According to r2SCAN, an AlN2ScZr2(10-12) slab in P6_3/mmc, No. 194 has a surface formation energy of 1.79 J/m^2. At the HSE06 level, Mn3MoN4 in P6_3/mmc, No. 194 shows a calculated band gap E_g of 0.00 eV. According to r2SCAN, Sc3MgNi4 in R-3m has a formation enthalpy of -0.40 eV/atom. At the r2SCAN level, a Cs6Ge8Mg(100) slab in Pa-3, No. 205 shows a surface formation energy of 0.22 J/m^2. At the r2SCAN level, Pd2Sr2Zn in Immm, No. 71 shows a formation enthalpy of -0.61 eV/atom. At the r2SCAN level, the (100) surface of InAlF4 in Cc shows a surface formation energy of 0.14 J/m^2. At the r2SCAN level, Ca4SSe4Sn in C2/m, No. 12 shows a density of 4.01 g/cm3, a decomposition energy (negative if stable) of 38 meV per atom and a cohesive energy per atom of 4.41 eV/atom. According to r2SCAN+rVV10, As5Mg2Sn2Tl in P-4, No. 81 has a formation enthalpy of -0.29 eV/atom. At the r2SCAN level, a CsSi2Te2Y2(0001) slab in P-3m1, No. 164 shows a surface formation energy of 0.39 J/m^2. According to r2SCAN, Cu8InKMg2Se12Si4Te4 in Pm, No. 6 (spin-restricted) has a density of 4.99 g/cm3, a cohesive energy per atom of 3.47 eV/atom and a DOS at the Fermi level of 0.008 per eV per atom. At the r2SCAN level, B2O2RbSc2 in P-3m1, No. 164 shows a magnetic moment of 0.00 μ_B/atom. At the the study of doping limits (r2SCAN, against HSE06's band edges) level, Ag2CdS4Si in P2_1/c, No. 14 shows a p-type Fermi-level pinning energy above the valence-band maximum of 0.40 eV, an n-type doping limit below the CBM of 1.10 eV and a doping limit (lesser of n-type and p-type) of 0.40 eV. At the r2SCAN level, CdNa3O5Sb in P-1, No. 2 shows a mean atomic volume of 12.3 Å3/atom. According to r2SCAN+rVV10, CsV8MoSn6Sb5 in Cmmm has an elastic shear modulus of 37 GPa and a modulus of elasticity of 89 GPa. At the r2SCANh level, Ga12O30SiSn5 in Amm2, No. 38 shows a calculated band gap E_g of 3.81 eV. According to r2SCAN, CaCoGa5 in P4/mmm has a mean atomic volume of 17.1 Å3/atom. According to r2SCAN, CsCu2I4OY in C2/m, No. 12 has a formation enthalpy of -1.49 eV/atom. According to r2SCAN, a Ge7O16Zr(110) slab in I-4, No. 82 has a surface formation energy of 1.69 J/m^2. At the HSE06 level, Ge3Si in I-42d, No. 122 shows a magnetic moment of 0.00 μ_B/atom. At the r2SCAN level, RuSbAs in P212121 shows an elastic shear modulus of 100 GPa and a modulus of elasticity of 242 GPa. According to r2SCAN+rVV10, the (011) surface of Pb2TiS4 in Pbam has a surface formation energy of 0.38 J/m^2. At the r2SCAN level, GaNi3Si5 in Imm2, No. 44 shows a formation enthalpy of -0.38 eV/atom. According to r2SCAN+rVV10, an Au3Ba10I17(10-2) slab in P2_1/m, No. 11 has a surface formation energy of 0.38 J/m^2. According to HSEsol, CdS3SeZn3 in R3m, No. 160 has a magnetic moment of 0.00 μ_B/atom. At the r2SCAN+rVV10 level, ClGa2HP2 in Pmn2_1, No. 31 shows a magnetic moment of 0.00 μ_B/atom. At the r2SCAN+rVV10 level, CuAlSn2P4 in I-4 shows a mean atomic volume of 21.8 Å3/atom. At the r2SCAN level, a zinc blende CSi(111) slab (remark: may be polar) shows a surface formation energy of 4.25 J/m^2. When CSi (phase not stated) is measured, the mean surface energy is 2.8 J/m² (ceramic). At the r2SCAN level, O48Sn16TaTcZr6 in P-31m, No. 162 shows a mean atomic volume of 12.1 Å3/atom. According to r2SCAN+rVV10, a Br6RuSc4(100) slab in Pbam, No. 55 has a surface formation energy of 0.21 J/m^2. According to r2SCAN, Ge3K2S12Sc12 in C2/m, No. 12 has a magnetic moment of 0.00 μ_B/atom. At the HSE06 level, AsCaLi in Pnma, No. 62 shows a calculated band gap E_g of 1.79 eV. According to G0W0@r2SCAN, Ac2FLa6NO10 in Pm, No. 6 has a quasi-particle gap from single-shot GW of 4.20 eV.